DFT results

Si(110) with adsorbed H covering the rest of the surface, band of the bend of SiH bonded to three Si (the higher in wavenumber of 2 such; one mode per cell) at the reacting site before the step SiH3CH3(g) → SiH2CH3* + H* (at two bonded surface atoms (bare Si and bare Si)), 1.3 nm² per periodic cell
functional: DFT (PBEsol)
remark: not checked against measurements
integrated IR absorption intensity per cell, polarised along the surface normal: 0.2 km/mol

amorphous SiO$_2$ with a surface OH density of 4.1 nm⁻², band of the Si-O stretch of OH bonded to Si (mixed with the motion of the slab's own bonds; bend of OH bonded to Si; the higher in wavenumber of 2 such; 3 modes per cell) at the reacting site after the step O-H* + O-MoCl4* → (O)2MoCl3* + HCl (earlier: MoCl5 binds at O-H and loses Cl as HCl), 1.5 nm² per periodic cell
functional: r2SCAN+rVV10
remark: not checked against measurements; one small patch, and a learned potential made the glass; the product may have lower forms
integrated IR absorption intensity per cell, polarised along the surface normal: 11 km/mol